DFT results

DFT-HSE06 run on YAuO2 [R-3m], neutral Y interstitial, 28-atom cell finished: theoretical widest gap near the Fermi level = 0.707 eV, theoretical gap between filled and empty levels = 0.000 eV